First-principles data

Compound  Symmetry  Theory  Remark  Result
Fe1 Ga4 Mg1 O8  No. 8  r2SCAN+U  -  net magnetization 0.00 μB/atom
As2 Se2 Te1  No. 166  r2SCAN+rVV10  -  in-plane (ab) hole effective mass 0.42 m₀; c-axis hole mass mh,c 0.24 m₀
O6 Sn1 Ta2  No. 12  HSE  -  computed band gap 3.25 eV
Ag1 La3 Zn1  No. 63  r²SCAN  -  elastic stiffness constant C44 27.4 GPa; elastic stiffness constant C55 15.3 GPa; elastic stiffness constant C66 27.6 GPa
F6 I2 Sb1  No. 2  r2SCAN+rVV10  -  DOS effective mass md* of the conduction band 11 m₀; electron effective density of states (Nc) at room temperature 9e+20 per cm³; energy difference between the first and second conduction bands 1.14 eV; hole effective mass 2.3 m₀; density-of-states mass md* for holes 2.9 m₀; valence-band effective DOS at room temperature 1.2e+20 per cm³
Ag1 As2 Cs5  No. 166  r2SCAN+rVV10  -  computed band gap 1.18 eV
C₆H₆BiCl₄N₃  No. 2  r2SCAN+rVV10  -  6s-projected electron count per Bi site in the occupied bands 2.0; band center ε_6s − E_VBM of occupied Bi states -8.70 eV; 6p-projected electron count per Bi site in the occupied bands 1.5; band center ε_6p − E_VBM of occupied Bi states -2.97 eV; 2p-projected electron count per C site in the occupied bands 2.8; band center ε_2p − E_VBM of occupied C states -4.51 eV
As2 Cr1 Ni1  No. 58  r²SCAN  -  volume 15.5 A^3/atom
PtAg2Au4  C2/m  r²SCAN  -  ħω_p (intraband, unscreened) 6.40 eV; minimum Drude plasma frequency over polarization directions 4.86 eV; −ε1/ε2 at 633 nm 0.73; solar-weighted absorptance of an optically thick sample 30 %; luminous transmittance of a 10 nm thick film 32 %; spectral width of the hyperbolic regime 0.00 eV
Al3 Tb1  No. 166  r²SCAN  metallic, and in good metals electrons carry most of the heat  bulk-to-shear modulus ratio 1.22; longitudinal sound velocity 5.72 km/s; shear wave velocity 3.58 km/s; average speed of sound 3.94 km/s; Debye temp. 438 K; minimum lattice thermal conductivity κ_min 1.0 W/m·K
Ag1 F6 V1  No. 166  r2SCAN with spin–orbit coupling  -  valence-band spin splitting 0.00 meV; α (VB spin splitting) 0.00 eV Å; conduction band spin-splitting energy 0.00 meV; conduction-band spin-splitting coefficient α 0.00 eV Å
Ag1 Pd14 Te1  No. 38  r²SCAN  -  computed band gap in the presence of spin-orbit coupling 0.00 eV